compound, symmetry, case, method, remark, result
orthorhombic LaAu (010), Cmcm, d_slab = 11.4 Å, DFT-r2SCAN, -, density of states within about 0.2 eV of the Fermi level 0.949 states/eV per atom
orthorhombic Mn₂CoO₃ (001), Immm, d_slab = 8.9 Å, DFT-PBE, -, density of states within about 0.2 eV of the Fermi level 0.756 states/eV per atom; spin polarisation near the Fermi level -10.06 %; largest spin moment on one atom 4.465 μB
monoclinic HfZrS₂Te₂, Pm, "2D sheet, 1L", optB88-vdW, doubtful, density of states within about 0.2 eV of the Fermi level 0.155 states/eV per atom
FeNiB2, -, "(010) film, about 9 Å thick (on the ordered crystal's own axes), with Mn for the outermost Fe", DFT (LDA), -, density of states within about 0.2 eV of the Fermi level 0.450 states/eV per atom; spin polarisation near the Fermi level -19.95 %; largest spin moment on one atom 1.940 μB
tetragonal Ta₂Se (100), P4/nmm, d_slab = 8.4 Å, DFT-PBE, -, density of states within about 0.2 eV of the Fermi level 1.050 states/eV per atom
ruthenium (Ru), -, "(0001) slab, thickness of about 9 Å, with substitution of the outermost Ru by Rh", DFT-PBE, -, density of states within about 0.2 eV of the Fermi level 1.252 states/eV per atom
orthorhombic CrNb₂CN₂ (001), Immm, d_slab = 13.8 Å, DFT-PBEsol, -, density of states within about 0.2 eV of the Fermi level 0.475 states/eV per atom; spin polarisation near the Fermi level 14.08 %; largest spin moment on one atom 1.931 μB
orthorhombic WMoSi₄ (100), Cmmm, d_slab = 9.1 Å, DFT-PBE, -, density of states within about 0.2 eV of the Fermi level 0.483 states/eV per atom
tetragonal cadmium (Cd), I4/mmm, "(100) slab, d_slab = 13.4 Å", DFT (LDA), -, density of states within about 0.2 eV of the Fermi level 0.339 states/eV per atom
Mo2C, Pbcn, "(010) surface, 6.0 Å film", DFT-PBEsol, -, density of states within about 0.2 eV of the Fermi level 0.785 states/eV per atom
SrPb, Cmcm, -, DFT-r2SCAN, -, density of states within about 0.2 eV of the Fermi level 0.379 states/eV per atom; mean Fermi velocity 5.301 10⁵ m/s
TiAu2, I4/mmm, -, DFT-PBE, -, density of states within about 0.2 eV of the Fermi level 0.565 states/eV per atom; mean Fermi velocity 2.246 10⁵ m/s; spin polarisation near the Fermi level 39.11 %; largest spin moment on one atom 0.264 μB